DFT results

[r²SCAN] cadmium (Fm-3m, no. 225): E_form = 0.03 eV/atom; vs measured: Cd (α): formation enthalpy -0.14 kcal/mol
[r²SCAN] SrZnSi (P63/mmc, no. 194): E_form = -0.52 eV/atom
[r²SCAN] LaCoC2 (Amm2, no. 38): E_form = -0.28 eV/atom
[r²SCAN] Sc8ZrN9 (I4/mmm, no. 139): E_form = -2.18 eV/atom
[r²SCAN] SrCu2GeSe4 (P3121, no. 152): E_form = -0.81 eV/atom
[r²SCAN] Hf15NbGe16 (Cm): E_form = -0.66 eV/atom
[r²SCAN0] Ba16HgHf3O24 (P-1, no. 2): E_form = -2.86 eV/atom
[rev-vdW-DF2] ScSe3 (P-31m, no. 162): E_form = -0.87 eV/atom